First-principles data

According to r²SCAN, B20 PtAl (+1.6% biaxial strain in the (111) plane) has an electronic density of states near the Fermi level (within about 0.2 eV) of 0.201 states/eV per atom, a strain-induced change in total energy of 7.217 meV per atom and an average in-plane normal stress (+ tensile, − compressive) of 4.792 GPa. According to HSE, Ca3SnTe4 [Pm-3m, no. 221] (remark: doubtful: it includes the strain energy of another functional's geometry) has a mixing enthalpy with respect to Fm-3m SnTe and Fm-3m CaTe of -23.83 meV per atom. According to GGA-PBEsol, CoGa2 [P4/mmm, no. 123] (-2% biaxial strain in the (110) plane) has an electronic density of states near the Fermi level (within about 0.2 eV) of 0.531 states/eV per atom, an avg. Fermi velocity vF of 5.390 10⁵ m/s, an isotropically averaged Drude plasma energy of 5.911 eV, an orientation-averaged ρλ product of 9.058 10⁻¹⁶ Ω m², a strain-induced change in total energy of 8.799 meV per atom and an average in-plane normal stress (+ tensile, − compressive) of -5.012 GPa. At the DFT-LDA level, Zn2SnSe4 [I-4, no. 82] shows a formation energy from the elements of -0.50 eV/atom. At the PBEsol+DMFT level, TaW2MoP4 [Pmm2, no. 25] shows a highest long-lived on-site d-electron moment in the paramagnetic (PM) phase of 0.121 μ_B, a maximum short-time (τ = 0) d-shell moment of 1.733 μ_B and a quasiparticle mass renormalization of 1.032. According to LAK, TiMoInC [P63mc, no. 186] has a formation energy from the elements of -0.43 eV/atom. At the r²SCAN level, KScIn2I5Cl [P1, no. 1] (remark: doubtful) shows a mh* (harmonic average over directions) of 2.462 m_0. According to GGA-PBEsol, Zr2NbVN4 [P3m1, no. 156] has an arithmetic mean of the Voigt and Reuss shear moduli of 144.4 GPa, a Hill-averaged Young's modulus of 371.6 GPa, an elastic stiffness constant C11 of 508.1 GPa, an elastic stiffness constant C12 of 151.3 GPa, an elastic stiffness constant C13 of 184.4 GPa and an elastic stiffness constant C33 of 566.0 GPa. According to GGA-PBEsol, HgZn4Te4S [I-4] has a formation energy from the elements of -0.41 eV/atom. At the r²SCAN level, Mn2Al2Ge [P-3m1, no. 164] shows an electronic density of states near the Fermi level (within about 0.2 eV) of 0.542 states/eV per atom, a DOS spin polarization near EF of -61.84 % and a maximum atom-resolved spin moment of 2.773 μ_B. According to DFT-LDA, ordered AlP0.5As0.5 [R3m, no. 160] (+2.25% biaxial strain in the (0001) plane) has a strain-induced change in total energy of 11.46 meV per atom and an average in-plane normal stress (+ tensile, − compressive) of 3.692 GPa. At the PET-OMAD-S (machine-learned potential) level, YRhPtAu [Pmmm, no. 47] shows a lowest q = 0 optical phonon frequency ν_opt (minus sign if imaginary) of 109.1 cm^-1. At the HSEsol level, RbCrF6 [R-3] (-2.4% biaxial strain in the (0001) plane) shows a calculated energy band gap of 2.79 eV. According to PET-OMAD-S (machine-learned potential), cubic ZrC (-3% biaxial strain in the (110) plane) has a strain-induced change in total energy of 34.10 meV per atom and an average in-plane normal stress (+ tensile, − compressive) of -15.20 GPa. According to WC, Li5NCl2 [Immm, no. 71] has a calculated energy band gap of 2.29 eV. At the DFT-LDA level, BaZn2MgSi2O8 [P-3, no. 147] (remark: doubtful) shows a mh* (harmonic average over directions) of 2.658 m_0.